DFT results

| formula | space group | theory | average distance between Li and its 6 nearest neighbours [angstrom] |
|---|---|---|---|
| Li2PdZnO4 | P2/m | PBEsol | 2.150 |